Calculated properties

Calculations on SbO2At (Cmcm, no. 63) (+2% equibiaxial strain in (001)) with r2SCAN+D3(BJ) (remark: without LO-TO splitting) yield a maximum zone-center phonon frequency (no LO-TO splitting) of 702 cm⁻¹. Calculations on Y2AsTe (R-3m) with PET-MAD-S 1.6 (machine-learned potential) (remark: without LO-TO splitting) yield a maximum zone-center phonon frequency (no LO-TO splitting) of 209 cm⁻¹.